We ran LC-ωPBE-D3(BJ)/SMD//B3LYP-D4 on the aqueous cleavage of the Si-B bond of SiF3-BH3⁻ (a cluster model of boron-doped silicon) by water (extra explicit H2O: 3, medium: pure water, mechanism: associative) (remark: this method missed its lab check; the change with temperature is unreliable) and found that its log10 of the Eyring rate per bond in s⁻¹ (80 °C, in pure water) is -8.7 and its log10 of the Eyring rate per bond in s⁻¹ (160 °C, in pure water) is -6.3.